Q: What does r2SCAN give for ZrMn2Si2 (space group I4/mmm)?
A: The log-log slope of magnetic moment versus volume is 1.44 and the bulk modulus (K) is 155 GPa.

Task: estimate the r2SCAN+rVV10 result for hexagonal Bi2Ho6Rh (space group P-62m) (remark: 4f moments left out).
Answer: log-log slope of magnetic moment versus volume 0.28 and bulk modulus (K) 68.0 GPa

Task: estimate the r2SCAN result for orthorhombic As2Mg2MnRh (space group Ibam).
Answer: log-log slope of magnetic moment versus volume 0.56 and bulk modulus (K) 89.1 GPa

Q: What does r2SCAN give for tetragonal Cu4MgZr3 (space group I4/mmm)?
A: The log-log slope of magnetic moment versus volume is 0.94 and the bulk modulus (K) is 115 GPa.

Q: What does r2SCAN+U+rVV10 give for V3As2O9 (space group P4bm)?
A: The log-log slope of magnetic moment versus volume is 0.10 and the bulk modulus (K) is 29.1 GPa.

Task: estimate the r2SCAN result for monoclinic InMn8Ti3 (space group Cm).
Answer: log-log slope of magnetic moment versus volume 1.57 and bulk modulus (K) 71.9 GPa

Task: estimate the r2SCAN result for tetragonal AsRh4Sb3Sr2 (space group P-4m2).
Answer: log-log slope of magnetic moment versus volume 2.29 and bulk modulus (K) 104 GPa

Task: estimate the r2SCAN result for Nb3WMn8 (space group P3m1).
Answer: log-log slope of magnetic moment versus volume 1.68 and bulk modulus (K) 119 GPa